Computed values

Formula  Space group  System  Functional  Remark  Result
hexagonal tungsten bronze-type AlF$_3$  -  Cu$_{i}$ center  r²SCAN with HSE06 band edges  -  (2+/1+) CTL above the VBM 2.19 eV; (2+/1+) CTL below the CBM 8.06 eV; (1+/0) CTL above the VBM 6.93 eV; (1+/0) CTL below the CBM 3.32 eV; (0/1-) CTL above the VBM 9.18 eV; (0/1-) CTL below the CBM 1.07 eV
Ca$_2$ZnO$_3$  Cmc2$_1$  F$_{O}$ center, Wyckoff position 4a (0, 0.37, 0.05)  r²SCAN with HSE06 band edges  -  (1+/1-) CTL above the VBM 3.67 eV; (1+/1-) CTL below the CBM 0.40 eV
4H-SiC  P6$_3$mc  Sc$_{Si}$-O$_{i}$ associate  HSE06  -  (1+/0) CTL above the VBM 0.26 eV; (1+/0) CTL below the CBM 2.88 eV; (0/1-) CTL above the VBM 1.15 eV; (0/1-) CTL below the CBM 1.99 eV; (1-/3-) CTL above the VBM 2.88 eV; (1-/3-) CTL below the CBM 0.26 eV
BiCuOSe  P4/nmm  V$_{Cu}$ center  DD-RSH-CAM  -  (0/1-) CTL above the VBM 0.00 eV; (0/1-) CTL below the CBM 1.26 eV
CaO  -  Ce$_{Ca}$ center  r²SCAN with HSE06 band edges  further charges may be stable  (2+/1+) CTL above the VBM 2.78 eV; (2+/1+) CTL below the CBM 2.53 eV
monoclinic HfO2  P21/c  C on O's site next to F on O's site  HSE06  C_O–F_O(+5) may not be converged  (5+/4+) CTL above the VBM 2.17 eV; (5+/4+) CTL below the CBM 3.52 eV
ZnSiSb$_2$  I$\bar{4}$2d  O$_{Sb}$ center  HSE06  -  (1+/1-) CTL above the VBM 0.60 eV; (1+/1-) CTL below the CBM 0.58 eV; (1-/3-) CTL above the VBM 1.06 eV; (1-/3-) CTL below the CBM 0.11 eV
ordered CdTe$_{0.25}$Se$_{0.5}$S$_{0.25}$  I$\bar{4}$2m  V$_{Cd}$ center  HSE06  -  (2+/0) CTL above the VBM 0.50 eV; (2+/0) CTL below the CBM 1.05 eV; (0/2-) CTL above the VBM 0.88 eV; (0/2-) CTL below the CBM 0.68 eV
ordered Mg$_{0.25}$Zn$_{0.75}$Se  I$\bar{4}$2m  Li$_{Mg}$ center  r²SCAN with HSE06 band edges  further charges may be stable  (0/1-) CTL above the VBM 0.39 eV; (0/1-) CTL below the CBM 2.29 eV
double perovskite Ba$_2$InSbO$_6$  -  N$_{O}$ center  r²SCAN with HSE06 band edges  -  (1+/0) CTL above the VBM 1.31 eV; (1+/0) CTL below the CBM 1.31 eV; (0/1-) CTL above the VBM 2.34 eV; (0/1-) CTL below the CBM 0.28 eV
SrMg$_2$Bi$_2$  P$\bar{3}$m1  Dy$_{Sr}$ center  r²SCAN+rVV10 with HSE06 band edges  4f levels left out  (1+/0) CTL above the VBM 1.12 eV; (1+/0) CTL below the CBM 0.00 eV
Sr$_2$(NO$_3$)(OH)$_3$  P$\bar{6}$2m  S$_{O}$ center, Wyckoff position 3f (0.81, 0, 0)  DD-RSH-CAM  -  (2+/0) CTL above the VBM 3.33 eV; (2+/0) CTL below the CBM 4.20 eV
In2TeSe4  I4/m  F on Se's site  HSE06  -  (1+/1-) CTL above the VBM 1.33 eV; (1+/1-) CTL below the CBM 0.72 eV
Sr7Hf(BO3)6  R-3  Li on Sr's site, site 18f at 0.04 0.46 0.32  DD-RSH-CAM  further charges may be stable  (0/1-) CTL above the VBM 2.54 eV; (0/1-) CTL below the CBM 5.75 eV
Ba2Si  Pnma  N on Si's site  r²SCAN with HSE06 band edges  further charges may be stable  (1+/0) CTL above the VBM 0.30 eV; (1+/0) CTL below the CBM 0.00 eV
SrIn$_2$Se$_4$  Fddd  Se$_{i}$ center  r²SCAN+rVV10 with HSE06 band edges  further charges may be stable  (2+/0) CTL above the VBM 0.70 eV; (2+/0) CTL below the CBM 1.85 eV; (0/2-) CTL above the VBM 1.69 eV; (0/2-) CTL below the CBM 0.86 eV
3R-WS$_2$  -  W$_{i}$ center  DD-RSH-CAM  further charges may be stable  (2+/1+) CTL above the VBM 0.49 eV; (2+/1+) CTL below the CBM 1.15 eV; (1+/0) CTL above the VBM 1.08 eV; (1+/0) CTL below the CBM 0.55 eV
ordered AgIn$_{0.5}$Ga$_{0.5}$Se$_2$  I$\bar{4}$  In$_{Ag}$ center, Wyckoff position 2a (0, 0, 0)  r²SCAN+rVV10 with HSE06 band edges  further charges may be stable  (2+/1+) CTL above the VBM 1.14 eV; (2+/1+) CTL below the CBM 0.05 eV; (1+/0) CTL above the VBM 1.17 eV; (1+/0) CTL below the CBM 0.01 eV
CdGa$_4$As$_4$S  R3m  O$_{As}$ center, Wyckoff position 3a (0, 0, 0.05)  HSE06  further charges may be stable  (1+/1-) CTL above the VBM 0.93 eV; (1+/1-) CTL below the CBM 0.31 eV
Si  -  P$_{Si}$-Si$_{i}$ associate  r2SCAN  P_Si–Si_i(0) has rearranged away from the named sites; P_Si–Si_i(-1) has rearranged away from the named sites  (0/1-) CTL above the VBM 0.47 eV
CaSnO3  Pnma  Er on Ca's site  r²SCAN with HSE06 band edges  further charges may be stable; 4f levels left out  (1+/0) CTL above the VBM 4.16 eV; (1+/0) CTL below the CBM 0.02 eV
Cu$_3$Ga$_3$SiSe$_8$  P$\bar{4}$  H$_{i}$ center  r²SCAN with HSE06 band edges  -  (1+/1-) CTL above the VBM 1.13 eV; (1+/1-) CTL below the CBM 0.86 eV
YAlF$_6$  Fm$\bar{3}$m  Al$_{Y}$ center  r²SCAN with HSE06 band edges  further charges may be stable  (1+/0) CTL above the VBM 2.76 eV; (1+/0) CTL below the CBM 6.80 eV
monoclinic ZrO2  P21/c  C on O's site next to Sr on Zr's site  HSE06  -  (2-/4-) CTL above the VBM 3.88 eV; (2-/4-) CTL below the CBM 1.33 eV